Q: What does transition-state theory on optB88-vdW//r2SCAN+rVV10 give for the reaction O-H* + HfCp(NMe2)3 → O-Hf(C5H5)(NMe2)2* + HNMe2 (HfCp(NMe2)3 = (cyclopentadienyl)tris(dimethylamido)hafnium) at a full inhibitor layer of benzenethiol (bound by PhSH + OH* → C6H5S* + H2O; 4.2 per nm²) on amorphous HfO2 surface bearing 6.7 OH groups per nm² (at a gas pressure of 10 Pa, in a 1.19 nm² simulation cell) (remark: not checked against measurements; a higher saddle may lie on the way; a surface atom is drawn up, over an unknown barrier; an unconfirmed saddle; one patch of a glass that a learned potential made; with estimated vibrations)?
A: The Arrhenius activation energy of the reaction from the adsorbed state (250 °C) is 3.19 eV, the log10 of the rate constant of the reaction from the adsorbed state in s⁻¹ (250 °C) is -22.7 and the log10 of the reaction probability per collision (250 °C) is -32.7.

Task: estimate the transition-state theory on rev-vdW-DF2//r2SCAN+rVV10 result for the reaction OH* + FC6H4NH2 → C6H5FN* + H2O on amorphous SiO2 surface bearing 4.1 OH groups per nm² (at a gas pressure of 10 Pa, in a 1.45 nm² simulation cell) (remark: this method missed its lab check on sticking probabilities; one patch of a glass that a learned potential made; the slab has a lower form).
Answer: Arrhenius activation energy of the reaction from the adsorbed state (250 °C) 1.49 eV, log10 of the rate constant of the reaction from the adsorbed state in s⁻¹ (250 °C) -1.7, log10 of the reverse rate constant in s⁻¹ (250 °C) 4.3 and log10 of the reaction probability per collision (250 °C) -10.6

Q: What does transition-state theory on optB88-vdW//r2SCAN+rVV10 give for the reaction [C6H4N3]* + Mo(CO)6 → [C6H4N3]Mo(CO)5* + CO at a full inhibitor layer of benzotriazole (bound by benzotriazole + OH* → C6H4N3* + H2O; 3.6 per nm²), less one molecule per cell, on amorphous Al2O3 surface bearing 7.2 OH groups per nm² (at a gas pressure of 10 Pa, in a 1.11 nm² simulation cell) (remark: not checked against measurements; an unconfirmed saddle; one patch of a glass that a learned potential made; the slab has a lower form; with estimated vibrations)?
A: The Arrhenius activation energy of the reaction from the adsorbed state (250 °C) is 1.41 eV, the log10 of the rate constant of the reaction from the adsorbed state in s⁻¹ (250 °C) is -1.2, the log10 of the reverse rate constant in s⁻¹ (250 °C) is 4.1 and the log10 of the reaction probability per collision (250 °C) is -10.0.

Task: estimate the transition-state theory on optB88-vdW//r2SCAN+rVV10 result for the reaction N-H* + MoO2Cl2 → N-MoO2Cl* + HCl at a full inhibitor layer of pinacolborane (bound by HBpin + H* → BC6H12O2* + H2; 1.7 per nm²) on amorphous Si3N4 with surface densities of 4.3 NH2 and 4.3 NH per nm² (at a gas pressure of 10 Pa, in a 1.16 nm² simulation cell) (remark: not checked against measurements; an unconfirmed saddle; its edge-sharing tetrahedra may be unusually reactive; one patch of a glass that a learned potential made; the slab has a lower form; with estimated vibrations).
Answer: Arrhenius activation energy of the reaction from the adsorbed state (400 °C) 1.12 eV, log10 of the rate constant of the reaction from the adsorbed state in s⁻¹ (400 °C) 4.8 and log10 of the reaction probability per collision (400 °C) -7.1

Q: What does transition-state theory on r2SCAN+rVV10 give for the reaction Ta(NMe2)5 → C10H29N5Ta* + H* (by C-H scission; Ta(NMe2)5 = pentakis(dimethylamido)tantalum) at a full inhibitor layer of acetylacetone (enol) (bound by Hacac → C5H7O2* + ½ H2; 2.7 per nm²) on clean (111) facet of Cu (at a gas pressure of 10 Pa, in a 1.48 nm² simulation cell) (remark: not checked against measurements; an unconfirmed saddle; the inhibitors move aside, over an unknown barrier; with estimated vibrations)?
A: The Arrhenius activation energy of the reaction from the adsorbed state (250 °C) is 1.37 eV, the log10 of the prefactor of the reaction from the adsorbed state in s⁻¹ (250 °C) is 14.1, the log10 of the rate constant of the reaction from the adsorbed state in s⁻¹ (250 °C) is 0.9 and the log10 of the reaction probability per collision (250 °C) is -13.2.

Task: estimate the transition-state theory on optB88-vdW//r2SCAN+rVV10 result for the reaction Ru(tmm)(CO)3 → Ru(tmm)(CO)2* + CO* (Ru(tmm)(CO)3 = tricarbonyl(trimethylenemethane)ruthenium) at a full inhibitor layer of (dimethylamino)trimethylsilane (bound by SiMe3(NMe2) → SiC5H14N* + ½ H2; 1.9 per nm²) on clean (0001) facet of Ru (at a gas pressure of 10 Pa, in a 1.57 nm² simulation cell) (remark: not checked against measurements; from a constrained structure, not a true saddle; the inhibitors move aside, over an unknown barrier; the top may be a constrained point on the way into the layer; with estimated vibrations).
Answer: Arrhenius activation energy of the reaction from the adsorbed state (250 °C) 1.02 eV, log10 of the rate constant of the reaction from the adsorbed state in s⁻¹ (250 °C) 2.3, log10 of the reverse rate constant in s⁻¹ (250 °C) -16.9 and log10 of the reaction probability per collision (250 °C) -12.6

Task: estimate the transition-state theory on optB88-vdW//r2SCAN+rVV10 result for the reaction HfCp2Me2 → Hf(C5H5)2Me* + Me* (HfCp2Me2 = bis(cyclopentadienyl)dimethylhafnium) at a full inhibitor layer of 3-hexyne (bound by hexyne → C6H9* + ½ H2; 3.4 per nm²) on clean (110) facet of W (at a gas pressure of 10 Pa, in a 1.48 nm² simulation cell) (remark: not checked against measurements; with estimated vibrations).
Answer: Arrhenius activation energy of the reaction from the adsorbed state (250 °C) 2.84 eV, log10 of the rate constant of the reaction from the adsorbed state in s⁻¹ (250 °C) -17.4 and log10 of the reaction probability per collision (250 °C) -29.1